Calculated properties

compound; system; functional; remark; transition level above valence band of 4H-SiC (+2/+1) [eV]; transition level below conduction band of 4H-SiC (+2/+1) [eV]; transition level above valence band of amorphous SiO2 (+2/+1) [eV]; transition level below conduction band of amorphous SiO2 (+2/+1) [eV]
C_i near the SiO2/4H-SiC interface, polar (0001) and (000-1) faces; 0.6 Å into the amorphous SiO2 from interface 2, the C face, (000-1), of 4H-SiC against SiO2, bonded to 1 C + 2 O at charge +2, bonded to 1 C + 1 H + 1 O + 1 Si at charge -2; hybrid DFT (HSE06); "one site in one model; a metastable level; includes a wider rearrangement of the stack; this method missed its lab check"; 0.96; 2.18; 3.28; 4.19